First-principles data

PBEsol gives Na2NiPbO4 [P2/m] a largest on-site spin moment of 1.549 Bohr magnetons.

SevenNet-l3i5 (machine-learned potential) predicts that Hf₂VSn [P4/mmm] (remark: doubtful: it relaxed to a cell whose proportions differ from the given one's by over 8%; without LO-TO splitting) has a highest optical phonon frequency at Γ of 184 1/cm.

LDA gives niobium arsenide [Cmcm] (remark: doubtful: it includes the strain energy of another functional's geometry) a ΔHf of -0.68 eV atom⁻¹.

r2SCAN+D3(BJ) predicts that Sn3Pt2Se10 [P-3m1] (+2% biaxial strain in the (0001) plane) has a N(E) within ~0.4 eV of EF of 0.128 states/eV per atom, a total energy per atom referenced to zero strain of 8.548 meV/atom and an average in-plane normal stress (+ tensile, − compressive) of 2.804 GPa.

optB86b-vdW predicts that NiAgPd2In2 [P3m1] (+2% biaxial strain in the (11-20) plane, other dimensions held) has a computed band gap Eg of 0.00 eV.

PBEsol gives YGa₂ [I4₁/amd] a single-crystal elastic constant C33 of 193.5 GPa, a single-crystal elastic constant C44 of 58.26 GPa, a Poisson's ratio (Voigt–Reuss–Hill average) of 0.239, a longitudinal wave velocity of the polycrystalline aggregate of 5.005 km/s, a transverse acoustic velocity vT in polycrystalline form of 2.932 km/s and an elastic Debye temperature θD of 354.6 K.

r2SCAN predicts that Ti₃VSi₂N₂ [P3̄m1] has a ΔHf of -1.20 eV atom⁻¹.

r2SCAN gives ordered Ga₀.₅Al₁.₅NAs [Cm] a unit cell dimension a of 12.95 Å, a lattice constant b of 3.555 Å, a length of lattice vector c of 6.136 Å, a ρ_calc of 4.346 g cm⁻³, a mean nearest-neighbour distance of 2.077 Å and a lattice angle β of the conventional cell of 117.3 deg.

HSE06 predicts that CuNiO2 [R-3m] has a largest on-site spin moment of 1.321 Bohr magnetons.

GW (G0W0 from r2SCAN) gives MgMnF6 [R-3] (at 10 GPa) a computed band gap Eg of 6.34 eV.

r2SCAN gives RbK₂Cu₃P₂ [R3̄m] (+0.75% uniaxial strain along [11-20]) a mean atomic volume of 23.7 Å³/atom.

PBEsol predicts that α-tungsten(VI) oxide [P4/ncc] (+1.5% uniaxial strain along [001], other dimensions held) has a median optical excitation energy of 4.490 eV and a tension-positive uniaxial stress of 2.702 GPa.

TASK predicts that Ca2MgNi4Al3 [P-4m2] (on the lattice of Ca2MgPt4Al3) has a N(E) within ~0.2 eV of EF of 0.555 states/eV per atom.

Experimentally, UAs (NaCl type, Fm-3m) has a density of 10.81 g/cm³. PBEsol predicts that uranium arsenide [P6₃/mmc] (started as wurtzite) has a ρ_calc of 8.951 g cm⁻³, a mean nearest-neighbour distance of 2.800 Å, a unit cell dimension a of 4.849 Å, a length of lattice vector c of 5.702 Å and a closest interatomic contact involving uranium of 2.800 Å.

PBEsol gives FePd₈Cu₂ [C2/m] a minimum optical phonon frequency ω_min at the Γ point (imaginary modes negative) of 90.44 1/cm.

r2SCAN predicts that HfZr2Pt4Ge2Si2 [Immm] has a ΔHf of -0.96 eV atom⁻¹.

LDA gives InCoS₂ [P6₃/mmc] a mean atomic volume of 17.9 Å³/atom.

HSE06@PBE predicts that BaAl₂ZrO₆ [P2₁/c] (+2.4% biaxial strain in the (001) plane) has a computed direct band gap of 5.735 eV.

MACE-MPA-0 (machine-learned potential) predicts that Sn₃Bi₂Se₃Te₃ [C2/m] (+3% biaxial strain in the (010) plane) has a total energy per atom referenced to zero strain of 14.22 meV/atom and an average in-plane normal stress (+ tensile, − compressive) of 2.220 GPa.

r2SCAN predicts that Ba2WTiO6 [Fm-3m] has a ρ_calc of 7.678 g cm⁻³, a mean nearest-neighbour distance of 2.165 Å, a unit cell dimension a of 8.047 Å and a ⟨dNN⟩ (Ba site, 12-fold coordination) of 2.845 Å.

PBEsol gives Zr₂TiZn₃ [P4/mmm] an incompressibility of 121 GPa.

HSEsol predicts that GaBN₂ [P3m1] has a computed band gap Eg of 4.73 eV.

r2SCAN gives CsMnVF6 [P-31m] a mean atomic volume of 18.5 Å³/atom.

HSE06 gives MgNi₂Ga [Pm3̄m] a computed band gap Eg of 0.00 eV.

PET-OMat-S+D3(BJ) (machine-learned potential) gives HSbS₂ [C2/m] (remark: without LO-TO splitting) a highest optical phonon frequency at Γ of 2531 1/cm.

AM05 predicts that caesium hexafluorobromate [R3̄m] has a ΔHf of -1.62 eV atom⁻¹.

PET-MAD-S 1.6 (machine-learned potential) gives ScInN2 [R-3m] (on the lattice of YScN2) a minimum optical phonon frequency ω_min at the Γ point (imaginary modes negative) of 119.3 1/cm.

HSE06 gives PtPd₁₅ [P6̄m2] (remark: doubtful: it includes the strain energy of another functional's geometry) a ΔHf of 0.04 eV atom⁻¹.

HSE06 gives KYSiSe₂S₂ [P2₁] a mean atomic volume of 26.8 Å³/atom.

mBJ predicts that CsGaTe₂ [Ama2] has a hole effective mass mh* harmonically averaged over directions of 1.151 mₑ.

mBEEF gives MgGaB₄ [P6/mmm] a N(E) within ~0.2 eV of EF of 0.123 states/eV per atom.

r2SCAN gives NbPt [P2/m] (+1.12% shear strain between [001] and [010]) a N(E) within ~0.2 eV of EF of 0.531 states/eV per atom, a total energy per atom referenced to zero strain of 0.584 meV/atom and a shearing stress of 1.030 GPa.